First-principles data

1. HfSeH2 [R-3m], sheet, 2 layers: rVV10 hole effective mass (harmonic mean over directions) 0.440 m_0
2. ordered In0.5Ga0.5S [P6_3mc, hexagonal], neutral gallium vacancy, vs. pure elements, 32 atoms/cell: r2SCAN meta-GGA (remark: doubtful: it includes the strain energy of another functional's geometry) defect formation enthalpy ΔH_f 2.78 eV
3. lanthanum yttrium antimonide (LaYSb) [P4/nmm, tetragonal]: r2SCAN meta-GGA elastic constant C33 128.7 GPa, elastic constant C44 29.14 GPa, ν_VRH 0.253, v_L (polycrystal) 4.168 km/s, polycrystalline shear wave velocity 2.397 km/s, Debye temperature Θ_D from the average sound velocity 251.2 K
4. titanium vanadium nitride (TiV2N) [P4/nmm, tetragonal]: DFT (PBEsol) min. optical phonon freq. at Γ (imag. as negative) 118.9 1/cm
5. ordered Sn0.4Si0.2Ge0.4 [C2/m, monoclinic]: PET-OMAD-S (machine-learned potential) bulk elastic modulus 64 GPa
6. ordered ZnS0.5Se0.5 [Pm, monoclinic]: DD-RSH-CAM calculated widest DOS gap near the Fermi level E_F 3.328 eV, calculated highest occupied to lowest unoccupied eigenvalue gap 3.328 eV
7. Ta-Pd compound Ta4Pd [Fmmm, orthorhombic], (010) slab, 4.5-Å-thick slab: PET-OMat-S (machine-learned potential) surface formation energy 2.22 J/m²
8. titanium tantalum niobium carbide (Ti2TaNbC3) [R3m, rhombohedral], (11-20) slab, 4.6-Å-thick slab: HSE06 hybrid DFT work function Φ 3.47 eV
9. barium copper phosphide (BaCu2P2) [P4/nmm, tetragonal], (100) slab, 6.3-Å-thick slab: vdW-DF-cx (remark: doubtful: it includes the strain energy of another functional's geometry) surface formation energy 1.10 J/m²
10. Mg3CdAsSe2I [P1]: r2SCAN meta-GGA enthalpy of mixing ΔH_mix from the I-4 end members Cd4AsSe2I and Mg4AsSe2I -5.222 meV per atom
11. MgYPt2 [P4/mmm], (110) surface, 9.8 Å film: r2SCAN meta-GGA DOS near E_F (about ±0.2 eV) 0.367 states/eV per atom
12. strontium bismuth oxide (SrBi2O4) [C2/m, monoclinic], substitutional calcium on the strontium site, site fraction 1/4: rVV10 (remark: doubtful: the cell isn't fully relaxed) substitution energy E_sub 0.09 eV
13. lead oxide (Pb3O4) [P4_2/mbc, tetragonal], substitutional chromium on the lead site (6-fold site), site fraction 1/12: r2SCAN meta-GGA a-axis length 8.803 Å, lattice constant c 6.477 Å, average nearest-neighbor distance at the 6-coordinate dopant site 1.949 Å, ΔV/V (per-atom volumes) -4.474 %
14. Mn-Fe-Pd-Ni compound Mn2Fe3Pd3Ni2 [P4mm, tetragonal], (110) slab, 5.7-Å-thick slab: r2SCAN meta-GGA (remark: not the ground state) magnetic moment per atom 2.05 Bohr magnetons per atom
15. Cr8BC3 [P422]: r2SCAN-L formation energy 0.00 eV atom⁻¹
16. Ta2NbAsP2, (010) film, about 15 Å thick ({10-10} on the underlying hexagonal axes), with V for the outermost Ta: HSE06 hybrid DFT (remark: doubtful) work function Φ 4.23 eV